When hexagonal PdH (palladium hydride) [P6_3mc] is calculated with r²SCAN with the coupling to phonons, the Sommerfeld coefficient γ in r2SCAN is 1.70 mJ/(mol K²).

We ran r²SCAN with the coupling to phonons on tetragonal intermetallic YMgSn [I4/mmm] and found that its Sommerfeld coefficient γ in r2SCAN is 3.05 mJ/(mol K²).